Simulation summary

Within HSE06, AuInSe<sub>2</sub> [Ibam] is found to have a calculated E<sub>g</sub> (direct) of 2.10 eV and a calculated band gap with SOC of 2.00 eV.